Calculations on neutral interstitial P in monoclinic GaAl5P3As3 (Pm, monoclinic) (periodic cell with 24 atoms) with r2SCAN+rVV10 yield a calculated widest gap near the Fermi level of 0.553 eV and a calculated gap between filled and empty levels of 0.000 eV.

With GGA-PBEsol, we obtain for a neutral Ta vacancy in cubic intermetallic Ta3Pt (Pm-3n, cubic) (periodic cell with 32 atoms) a density of states within about 0.4 eV of the Fermi level of 0.843 states/eV per atom.

Calculations on a B-for-Si substitution in monoclinic Ba2SiO4 (barium orthosilicate) (P2_1/m, monoclinic) (1 of 8 replaced) with DD-r2SCANH yield a calculated gap between filled and empty levels of 4.126 eV, a net spin moment of the cell of 1 μB and a largest spin moment on one atom of 0.646 μB.

With PBEsol+SOC, we obtain for a (010) thin film of intermetallic Ir2Pt (approx. thickness 12 Å, Co instead of the outermost Ir) a work function of 5.19 eV.

Calculations on an I-for-Se substitution (3-fold site) in orthorhombic antimony triselenide (Pnma, orthorhombic) (1 of 24 replaced) with r2SCAN+D3(BJ) yield a lattice constant a of 12.01 Å, a lattice constant b of 4.047 Å, a lattice constant c of 11.60 Å, a mean distance from the doped site to its 3 nearest neighbours of 3.157 Å and a change in volume per atom of 2.119 %.

Calculations on the (100) surface plane of tetragonal intermetallic Co3Pt (I4/mmm, tetragonal) (5.4 Å thin film) with r2SCAN meta-GGA yield a net magnetic moment of 1.59 μB per atom.

Calculations on monoclinic platinum niobium telluride (PtNb2Te6) (C2/m, monoclinic) with r2SCAN+rVV10 yield a lattice constant a of 13.75 Å, a lattice constant b of 3.580 Å, a lattice constant c of 11.26 Å, a density of 7.744 g/cm³, a mean distance to the nearest neighbour of 2.716 Å and a β of the conventional cell of 117.5 °.

With r2SCAN meta-GGA, we obtain for tetragonal K5AuO2Te (P4/mmm, tetragonal) a hole mass (harmonic mean over directions) of 2.067 m_e, a shear modulus (Hill average) of 12.16 GPa, a Young's modulus (Hill average) of 31.42 GPa, an elastic constant C11 of 46.02 GPa, an elastic constant C12 of 8.82 GPa and an elastic constant C13 of 15.06 GPa.

Calculations on the (10-10) surface plane of hexagonal magnesium nickel silicide (Mg2NiSi) (P6_3/mmc, hexagonal) (3.5 Å thin film) with GGA-PBEsol yield a surface energy of 1.29 J/m².

Calculations on the (10-10) surface plane of hexagonal scandium zinc aluminum germanide (Sc3ZnAl3Ge2) (P-62m, hexagonal) (11.7 Å thin film) with HISS yield a calculated band gap of 0.00 eV.

Calculations on a neutral Ga vacancy in trigonal zirconium nickel gallium antimonide (Zr2Ni4GaSb) (P-3m1, trigonal) (32 atoms per supercell, pure elements as reference) with MACE-MPA-0 (machine-learned potential) yield a formation energy of 3.17 eV.

With PET-MAD-S 1.6 (machine-learned potential), we obtain for hexagonal hafnium nitride (Hf3N) (P6_322, hexagonal) a volume of 17.1 Å³ per atom.

Calculations on BSe (Fmm2) with GW (G₀W₀@r2SCAN) yield a calculated band gap of 3.07 eV.

Calculations on a neutral Cd vacancy in a sheet of CdZn2Se3 (36-atom cell) with r2SCAN meta-GGA (remark: doubtful) yield a work function of 6.33 eV.

Calculations on tetragonal Ga4AlP4As (I-4m2, tetragonal) with HSE06 hybrid DFT yield a formation energy of -0.54 eV per atom.

With HSE06 hybrid DFT, we obtain for the (100) surface of RbCl3 (P-1) (16.5 Å film) a calculated band gap of 3.81 eV.

With rev-vdW-DF2, we obtain for zinc-blende aluminum arsenide (F-43m, cubic) a calculated widest gap near the Fermi level of 1.678 eV and a calculated gap between filled and empty levels of 1.678 eV. When it is measured, the band gap is 2.15 eV (300 K).

Calculations on triclinic ordered Cd0.5Zn0.5Te (P1, triclinic) with r2SCAN meta-GGA yield a lattice constant a of 4.452 Å, a lattice constant b of 8.634 Å and a lattice constant c of 13.91 Å.

With PET-OMat-S (machine-learned potential), we obtain for a neutral Ta vacancy (8-fold site) in tetragonal intermetallic Ta2Ru3IrAl2 (P4mm, tetragonal) (32 atoms per supercell, pure elements as reference) a formation energy of 2.84 eV.

With r2SCAN meta-GGA, we obtain for a neutral C interstitial in CsAgCl3 (I4/mmm) (40-atom cell) a density of states within about 0.4 eV of the Fermi level of 0.247 states/eV per atom.

Calculations on a neutral Te vacancy in Zr2N2Te (P-3m1) (30-atom cell, from the pure elements) with rev-vdW-DF2 (remark: doubtful: it includes the strain energy of another functional's geometry) yield a formation energy of 2.28 eV.

Calculations on a Ni-for-Ir substitution in tetragonal intermetallic ZrIrRhIn (I-4m2, tetragonal) (1 of 8 replaced) with r2SCAN meta-GGA yield a substitution energy of 0.97 eV.

With r2SCAN meta-GGA, we obtain for Ni substituting for Pt (4-fold site) in Sr2Pt3AgSn4 (P-4m2) (1 in 12) a density of states within about 0.4 eV of the Fermi level of 0.442 states/eV per atom.

Calculations on the (101) surface plane of tetragonal AmOCl (americium oxychloride) (P4/nmm, tetragonal) (6.8 Å thin film) with GGA-PBEsol yield a largest spin moment on one atom of 5.311 μB.